Computed values

α-Ti, Sc at a substitutional site (Sc(Ti)); RPBE (remark: the same calculation in PBEsol missed its lab check); relaxation volume: 5.8 Å³; slope of the formation energy with tensile biaxial strain in the (001) plane: -59 meV/%; slope of the formation energy with tensile strain under uniaxial stress along [100]: -18 meV/%
non-crystalline In–Ga–Zn oxide with [In]:[Ga]:[Zn] = 1:3:6, O atom (neighbours Ga at 1.84 Å (which has 4 O), Zn at 1.89 Å (3 O), In at 2.06 Å (5 O); 2.56 Å from the defect) at an O vacancy (charge +2; the missing O was bonded to 1 In and 3 Zn; nearest metals Zn at 2.2 Å, In at 2.4 Å, Zn at 2.8 Å, Ga at 3.0 Å and Zn at 3.0 Å); r²SCAN ΔSCF (remark: not checked against measurements; a learned potential made the glass; without the cell's charged background, about 0.2 eV higher per unit of positive charge); core-level O 1s binding-energy shift (relative to its element's mean in the defect-free film): 0.29 eV
AlN (wurtzite), Dy content 8.33% of cation sites, zero external stress, random alloy modelled by one Al₄₄Dy₄N₄₈ SQS; r²SCAN+rVV10; density: 3.982 g/cm³; effective polar phonon frequency (perpendicular to c): 638 cm-1; effective polar phonon frequency (along c): 571 cm-1
PTa (space group I4₁md, tetragonal); RPBE//rev-vdW-DF2 (remark: not checked against measurements); formation energy (from solid Ta and black phosphorus): -0.94 eV per atom
p(2×2) asymmetric-dimer reconstruction of clean Si(100), Ti atom (bonded to 4 N, and to 2 Si of the surface) of intact adsorbed Ti(NMe2)4, coverage = 0.85/nm2; r²SCAN ΔSCF on r²SCAN+rVV10 geometries (remark: its lab check passed, but had no case like this; partly dissociated, with a bond stretched by over 18%; its calibration, in a metal, may not carry over; less sure, as electrons probably drifted into a level that the hole pulls down; less sure for a transition metal in a compound); core-level Ti 2p3/2 binding energy (from the vacuum level of the adsorbate-free surface, calibrated to one measured line): 460.69 eV
OH-terminated amorphous Al₂O₃ (7.2 OH nm⁻²), reaction [C2H3O2]* + Mo(CO)6 → [C2H3O2]Mo(CO)5* + CO at a full inhibitor layer of acetic acid (bound by AcOH + OH* → C2H3O2* + H2O; 5.4 per nm²), less one molecule per cell,, 10 Pa gas pressure, 1.11 nm² cell; transition-state theory on ωB97M-V//r²SCAN+rVV10 (remark: not checked against measurements; one patch of a glass that a learned potential made; the reference layer relaxed to a lower form; the slab has a lower form; with estimated vibrations); Arrhenius activation energy of the reaction from the adsorbed state (250 °C): 1.30 eV; log10 of the rate constant of the reaction from the adsorbed state in s⁻¹ (250 °C): -0.3; log10 of the reverse rate constant in s⁻¹ (250 °C): 7.5; log10 of the reaction probability per collision (250 °C): -10.2
LaF3(0001), reaction La* + 3 F* + 2 CH3COOH(g) → La vacancy + LaF(CH3COO)2(g) + 2 HF(g) at a top La atom (originally bonded to 9 F), 1.33 nm² cell; RPBE//r²SCAN+rVV10 (remark: r2SCAN+rVV10 missed its lab check on which materials etch); overall reaction energy per atom removed: 3.07 eV
(101̄4) facet of NiCl₂, ligand transfer Cl* + CF3COOH → CF3COO* + HCl, which hands CF3COO to a top Ni atom (originally bonded to 5 Cl), 1.44 nm² supercell; r²SCAN+rVV10; zero-point correction to the activation barrier (from the adsorbed state): -0.12 eV; zero-point correction to the transition-state energy (relative to the separated reactants): -0.09 eV; zero-point correction to the adsorption energy before reaction: 0.03 eV; zero-point correction to the reaction energy (from the separated reactants to the separated products): -0.14 eV
Os (space group P6₃/mmc, hexagonal), free-standing 2.12 nm diameter [2-1-10] nanowire, periodic cell containing 69 atoms; PBEsol on rescaled r²SCAN geometries (remark: this method missed its lab check on elements' work functions); work function: 5.22 eV
amorphous In-Zn oxide (In:Zn = 1:3), Zn atom (bonded to 4 O; 3.46 Å from the defect) at an O vacancy holding two H (charge +2; as one H on metal and a hydroxyl; the missing O was bonded to 2 In and 2 Zn; nearest metals Zn at 1.8 Å, Zn at 2.3 Å, In at 2.5 Å, In at 2.6 Å and Zn at 2.8 Å); LAK on r²SCAN geometries (remark: such values missed their lab check; a learned potential made the glass); quadrupole coupling C_Q of ⁶⁷Zn: 18.9 MHz
the reaction SiHCl* → SiCl* + H* on Si-terminated ZrSi2(021) (axes c < a < b); r²SCAN+rVV10//rev-vdW-DF2 (remark: not checked against measurements); reaction energy (each species adsorbed separately): -0.66 eV
a-InGaO (In:Ga = 1:5), Ga atom (neighbours O at 1.90, 1.92 and 1.92 Å; nearest metal Ga at 3.11 Å; 1.74 Å from the defect) with the most spin in its sphere at an O vacancy (charge +1; the missing O was bonded to 3 Ga; nearest metals Ga at 1.7 Å, Ga at 2.7 Å, Ga at 2.7 Å, Ga at 3.2 Å and Ga at 3.3 Å); LAK on r²SCAN geometries (remark: a learned potential made the glass; this form is never the stable one in HSE06); net s spin on the atom (in its PAW sphere): 0.206 electrons; net p spin on the atom (in its PAW sphere): 0.113 electrons; net d spin on the atom (in its PAW sphere): 0.000 electrons
Ge₂Ni₃Sr (space group P6₃/mmc, hexagonal), (112̄0) single crystal, in-plane transport perpendicular to [11̄00], fully diffuse surface scattering (p = 0); r²SCAN + a Boltzmann size-effect model (remark: not checked against measurements; its bulk resistivity comes from a calculation that missed its lab check); square-wire resistivity at 295 K (5 nm wide): 627 μΩ cm; square-wire resistivity at 295 K (10 nm wide): 406 μΩ cm; square-wire resistivity at 295 K (20 nm wide): 294 μΩ cm
4H-SiC (space group P63mc), N on C's site next to a vacancy of Si, 4H polytype, charge -1, Cs symmetry, atom: the defect's N, with 3 Si as neighbours; r2SCAN; on-site force constant (stiffest axis, with all other atoms held): 30.2 eV/Å²; on-site force constant (middle axis, with all other atoms held): 30.0 eV/Å²; on-site force constant (softest axis, with all other atoms held): 10.5 eV/Å²
gas-phase dissociation Ta(NEt2)3 → Ta(NEt2)2 + NEt2; B2GP-PLYP-D3(BJ)//ωB97X-D3(BJ) (remark: not checked against measurements); bond dissociation energy at 0 K: 3.78 eV
the reaction Mo((CH3)3CN)2(N(CH3)2)2(NH2)* → Mo((CH3)3CN)2(N(CH3)2)2(NH)* + H* on Mo/N-terminated β-Mo2N(001); harmonic transition-state theory on rev-vdW-DF2 (remark: this method missed its lab check on barriers); log10 of the forward rate constant in s⁻¹ (200 °C): 2.1; log10 of the forward rate constant in s⁻¹ (300 °C): 4.2; log10 of the forward rate constant in s⁻¹ (400 °C): 5.7; log10 of the backward rate constant in s⁻¹ (300 °C, per site at unit coverages): 2.1
CO₂ adsorbed on Si₀.₅Ge₀.₅(100) with OH on the Si and H on the Ge of each dimer, on alternate sides of the row, coverage 0.82 per nm², reacted: 1 of its O on 1 Si, its C on 1 Ge, inserted into a surface bond, and in the surface 1 Ge-Si bond opened; HSE06-D3//r²SCAN+rVV10 (remark: not checked against measurements; one random arrangement of the alloy; other products may be lower); reactive adsorption energy from the gas (negative if exothermic): -0.63 eV
thermal ALD of TiSi2 on Si-terminated C54-TiSi2(111) from Ti(N(CH3)2)2Cl2, then Si2Cl6, then H2, doses: 10 Pa for 2 s then 100 Pa for 10 s then 100 Pa for 10 s, with 5 s purges; a mean-field microkinetic model on r²SCAN+rVV10//rev-vdW-DF2 (worse than guessing on published processes) (remark: this model missed its lab check; growth from the precursor alone may be false; the model has no sink for the precursor's carbon, so any that stays limits growth; saturation is unsure, as dense layers rebuild the surface; no growth of TiSi2, with solid C favoured; that may be false, as this functional puts deposition too far uphill); net Si growth per cycle (100 °C): 0.00 atoms/nm²; net Ti growth per cycle (100 °C): 0.00 atoms/nm²; net Si growth per cycle (200 °C): 0.00 atoms/nm²; net Ti growth per cycle (200 °C): 0.00 atoms/nm²
BOC(CF₃)(CHC(CF₃)(O))* → hfac* + B* on the Ir(111) surface, hfac: hexafluoroacetylacetonate; r²SCAN+rVV10//rev-vdW-DF2 (remark: not checked against measurements); reaction energy (each species adsorbed separately): 0.84 eV
interstitial O at the Σ5 (310)[001] symmetric tilt grain boundary in L12 Al3Sc, 0.95 solute atoms per nm²; r2SCAN (remark: not checked against measurements); segregation energy from the same sort of site in bulk Al3Sc (negative if bound) (most stable site): -0.92 eV
ionizing electron–Ti(SH)₂ collision in the gas phase that yields the Ti(SH) cation, a neutral SH fragment and 2 free electrons; B2GP-PLYP-D3(BJ)//ωB97X-D3(BJ) (remark: not checked against measurements); thermochemical threshold energy at 0 K: 10.40 eV
polar Pca2₁ phase of ZrO₂ with 6.25 cat.% La and compensating vacancies on 1.56% of O sites, the La filling adjacent cation planes perpendicular to b in turn, fully relaxed Zr₃₀La₂O₆₃ supercell; r²SCAN+rVV10 (remark: not checked against measurements); lattice constant a: 5.300 Å; lattice constant b: 5.089 Å; lattice constant c: 5.124 Å
Al(O₂CH)(g) + e⁻ → Al(g) + O₂CH⁻(g); B2GP-PLYP-D3(BJ)//ωB97X-D3(BJ) (remark: not checked against measurements); thermochemical threshold energy at 0 K: 1.88 eV
superlattice of alternating (110) layers of perovskite SrTiO₃ and BaZrO₃, alternating 2 and 2 cation layers, zero stress, space group P2, pseudocubic axes with a ≤ b; PBEsol (remark: the same calculation in r2SCAN+rVV10 missed its lab check; the cell is polar, so this may be a frozen ferroelectric's response; omits the quantum motion that keeps real SrTiO3 non-polar); soft-mode frequency along a: 36 cm-1; soft-mode frequency along b: 36 cm-1; soft-mode frequency along c: 71 cm-1; soft-mode share of the ionic permittivity along a: 0.17; soft-mode share of the ionic permittivity along b: 0.30; soft-mode share of the ionic permittivity along c: 0.11